Computed values

wurtzite GaN in P63mc, Be on Ga's site next to Fe on Ga's site, charge 0, spin 3, about C1 symmetry, nucleus: Ga with 4 N at 1.93 to 1.95 Å, 5.52 Å from the atom with the most spin by PBEsol on HSE06 geometries (remark: a state with opposed spins is lower; not HSE06's ground state; not a gapped ground state in this method) => quadrupole coupling eQVzz/h of ⁶⁹Ga 12.6 MHz, net spin on the atom (in its Voronoi cell) -0.002 electrons
β-Ga2O3 in C2/m, Sr on Ga's site, charge +1, spin 1, on the Ga site with 6 O at a mean 2.00 Å, about Cs symmetry, nucleus: Ga with 6 O at 1.93 to 2.08 Å, 4.11 Å from the atom with the most spin, mean of 2 alike by r2SCAN on HSE06 geometries (remark: a lower, rearranged state exists) => quadrupole coupling eQVzz/h of ⁶⁹Ga 18.1 MHz, net spin on the atom (in its Voronoi cell) 0.001 electrons
α-Al2O3 in R-3c, Cl on O's site next to Ga on Al's site, charge +2, spin 1/2, about C1 symmetry, nucleus: Ga with 4 O at 1.80 to 2.11 Å and 1 Cl at 2.33 Å, part of the defect, 2.63 Å from the atom with the most spin by DD-PBE0 on HSE06 geometries => quadrupole coupling eQVzz/h of ⁶⁹Ga 47.8 MHz, net spin on the atom (in its Voronoi cell) 0.000 electrons
indium gallium zinc oxide InGaZnO₄ in P2/m, N interstitial defect (Nᵢ), Ga and Zn ordered in rows, charge 0, spin 1/2, about Cs symmetry, nucleus: Ga with 1 N at 1.91 Å and 4 O at 1.93 to 1.94 Å, 1.91 Å from the atom with the most spin by r2SCAN on HSE06 geometries => quadrupole coupling eQVzz/h of ⁶⁹Ga -34.2 MHz, net spin on the atom (in its Voronoi cell) -0.001 electrons